Computed values

| crystal | system | method | remark | alloy formation energy referenced to the corresponding BiSbS3 and BiSbSe3 sheets [meV atom⁻¹] |
|---|---|---|---|---|
| Bi3Sb3Se5S4 | two-dimensional crystal | PBE+D3(BJ) | doubtful: it includes the strain energy of another functional's geometry | -2.624 |
| BiSbSeS2 | two-dimensional crystal | PBE | - | -1.112 |
| Bi2Sb2Se3S3 | two-dimensional crystal | LDA | doubtful: it includes the strain energy of another functional's geometry | 10.11 |